DFT results

Within LAK on r2SCAN geometries, an O atom (bonded to 1 In, 1 Ga and 1 Zn; 3.03 Å from the defect) at interstitial H (charge -1; as H on metal; nearest metals Ga at 1.6 Å, In at 2.6 Å, Zn at 2.7 Å, In at 3.4 Å and Ga at 3.6 Å) in a-InGaZnO<sub>4</sub> at a low density of 4.75 g/cm³ (remark: such values missed their lab check; a learned potential made the glass; usually not the lowest form at this charge) is found to have a quadrupole coupling C_Q of ¹⁷O of 4.58 MHz.